## amorphous SiO2 with 4.1 OH per nm², band of the C-C stretch of CH3 bonded to C (mixed with the C-C stretch of CH2 bonded to C and Si; one mode per cell) at the reacting site after the step O-H* + O-Si(nPr)Cl2* → (O)2Si(nPr)Cl* + HCl (earlier: Si(nPr)Cl3 binds at O-H and loses Cl as HCl), 1.5 nm² cell
r²SCAN+rVV10 results
remark: not checked against measurements; one small patch, and a learned potential made the glass; the product may have lower forms
out-of-plane IR intensity per cell: 5.1 km/mol